Computed values

- In-Ga-Zn oxide (amorphous, 3:2:1 metal atomic ratio), O atom (bonded to 2 In and 2 Ga; 2.75 Å from the defect) at an O vacancy (charge 0; the missing O was bonded to 1 In and 2 Ga; nearest metals Ga at 1.5 Å, In at 1.9 Å, Ga at 2.2 Å, Ga at 3.4 Å and Ga at 3.5 Å): HSE06 on r²SCAN geometries (remark: such values missed their lab check; a learned potential made the glass) ¹⁷O quadrupolar coupling constant C_Q 3.33 MHz